{"compound": "SnSi5", "space_group": "Imm2", "system": "(010) surface, 17.8 Å film, hydrogen-capped", "method": "PBEsol", "IP [eV]": 4.3}
{"compound": "Ge2 Si4 Ta3", "space_group": "C2", "method": "PBE", "average volume per atom [A^3/atom]": 15}
{"compound": "Ge3Si5", "space_group": "Amm2", "system": "neutral Si vacancy (next to 4 Si), under +4.5% of biaxial strain in the (001) plane, 32-atom cell, Ge-rich", "method": "PBEsol", "remark": "doubtful", "energy of formation [eV]": 3.5}
{"compound": "naquite (FeSi)", "system": "neutral Si-on-Fe antisite, periodic cell with 32 atoms", "method": "PBEsol", "total magnetization of the cell [μB]": 1.997, "maximum spin magnetic moment on a single atom [μB]": 0.406}